In6PAsSb4 [P1, No. 1], Te_Sb (site 3 of 4), 1 of 8 replaced / r2SCAN meta-GGA (remark: doubtful) / substitution energy: 0.0 eV